Computed values

Calculations on ScHfAu4Si2 (Amm2) (-2.4% biaxial strain in the (001) plane, other dimensions held) with GGA-PBEsol yield a density of states within about 0.2 eV of the Fermi energy of 0.283 states/eV per atom, a ΔE vs. the undeformed cell of 24.09 meV atom⁻¹ and an avg. in-plane stress (+ = tension) of -10.05 GPa.

With r2SCAN+SOC, we obtain for monoclinic Sc₃Ru₂Zn₄ (C2/m, monoclinic) a density of states within about 0.2 eV of the Fermi energy of 0.438 states/eV per atom.

Calculations on Cu3AsTe4 (Pm) with HSE06 yield a density of states within about 0.2 eV of the Fermi energy of 0.375 states/eV per atom.

With OFR2, we obtain for Sr2Pd4ZnPb3 (P-4m2) a density of states within about 0.2 eV of the Fermi energy of 0.503 states/eV per atom.

Calculations on rhombohedral MgTi₂TaO₆ (R3, rhombohedral) (biaxial ε_∥ = +1.6%, (0001) plane) with GGA-PBEsol (remark: doubtful: the average over energy may be far from the value at the Fermi level itself, and can even change the other way) yield a density of states within about 0.2 eV of the Fermi energy of 0.453 states/eV per atom.

With r²SCAN, we obtain for tetragonal Cr₅Au₃ (P4/mmm, tetragonal) (remark: doubtful: it relaxed to a cell whose proportions differ from the given one's by over 8%) a density of states within about 0.2 eV of the Fermi energy of 0.519 states/eV per atom, a spin polarisation in the vicinity of the Fermi level of -12.28 %, a c11 of 96.40 GPa, a c12 of 114.6 GPa, a c13 of 96.71 GPa and a c33 of 164.2 GPa.

Calculations on SrIr2P2 (I4/mmm) (-3% uniaxial strain along [110]) with SG4 yield a density of states within about 0.2 eV of the Fermi energy of 0.385 states/eV per atom, a ΔE vs. the undeformed cell of 16.78 meV atom⁻¹ and a uniaxial normal stress (compression negative) of -10.24 GPa.

Calculations on triclinic Ag₅Al₄ (P-1, triclinic) (uniaxial strain ε = -0.75% along [001]) with GGA-PBEsol yield a density of states within about 0.2 eV of the Fermi energy of 0.202 states/eV per atom, a ΔE vs. the undeformed cell of 0.400 meV atom⁻¹ and a uniaxial normal stress (compression negative) of -1.081 GPa.

With r2SCAN+rVV10, we obtain for monoclinic Zr₃Ni₄Zn₂ (C2/m, monoclinic) a density of states within about 0.2 eV of the Fermi energy of 0.657 states/eV per atom.

Calculations on orthorhombic IrCuAl₂ (Cmme, orthorhombic) (uniaxial strain ε = -1.6% along [010]) with HSEsol yield a density of states within about 0.2 eV of the Fermi energy of 0.053 states/eV per atom, a ΔE vs. the undeformed cell of 3.540 meV atom⁻¹ and a uniaxial normal stress (compression negative) of -5.408 GPa.

With r²SCAN, we obtain for hexagonal Zr₄GaCdC₂ (P-6m2, hexagonal) a density of states within about 0.2 eV of the Fermi energy of 0.479 states/eV per atom.

Calculations on orthorhombic Ru₃NiAl₆ (Amm2, orthorhombic) with LDA yield a density of states within about 0.2 eV of the Fermi energy of 0.373 states/eV per atom.